HgZnSeTe (space group P3m1), (11-20) surface, 8.6 Å film by PET-MAD-S 1.6 (machine-learned potential) → surface energy per unit area 0.24 J m⁻²
Ba2PbTi3O9 (space group P3m1) by GGA-PBE → formation energy per atom -2.83 eV atom⁻¹
LaY2BiSe4 (space group P4/mmm) by GGA-PBE → formation energy per atom -1.36 eV atom⁻¹
PbSbAsO6 (space group P312) by GGA-PBEsol → ⟨ε∞⟩ 4.570, directionally averaged long-wavelength refractive index 2.138
HfZrCoNi3Si4 (space group P2) by r²SCAN → near-Fermi-level density of states (DOS, window half-width ≈ 0.4 eV) 0.448 states/eV per atom, spin polarisation of the electronic states near the Fermi level -0.31 %, max. atomic spin moment ms 1.006 μ_B, formation energy referenced to the C222 phases of Hf₂CoNi₃Si₄ and Zr₂CoNi₃Si₄ 0.384 meV atom⁻¹
Li2ClBr (space group P4/mmm), (110) surface, 5.3 Å film by PBE+D3(BJ) → theoretical energy band gap 5.42 eV
TaS2, As substituting for S in a sheet, under +1% of biaxial strain in its plane, 1 in 24 by GGA-PBE (remark: doubtful) → near-Fermi-level density of states (DOS, window half-width ≈ 0.4 eV) 0.603 states/eV per atom
CdSc₂S₄ (space group I4̄), Pb_{Sc} (site 2 of 2), 1 out of 10 by MACE-MPA-0 (machine-learned potential) → substitution energy E_sub 3.74 eV
LiCoF4 (space group P21/c), (010) surface, 9.6 Å film by GGA-PBE (remark: not the ground state) → average distance from each atom to its closest neighbor 1.880 Å, slab thickness d between the centres of the outermost atoms 9.238 Å, separation of the closest pair of atoms 1.796 Å
ordered ZnS₀.₆Se₀.₄ (space group Cm), Cl_{S} (site 2 of 3), 1 out of 9 by r²SCAN (remark: doubtful: it includes the strain energy of another functional's geometry) → substitution energy E_sub 1.80 eV
ordered In₀.₅Ga₀.₂₅Al₀.₂₅N(010) (space group Cm), 6.7 Å thick film by PET-OMAD-S (machine-learned potential) → surface energy per unit area 1.58 J m⁻²
AgGaNBr(112̄0) (space group R3m), 6.6 Å thick film by GGA-PBEsol → average distance from each atom to its closest neighbor 2.115 Å, slab thickness d between the centres of the outermost atoms 6.831 Å, separation of the closest pair of atoms 1.834 Å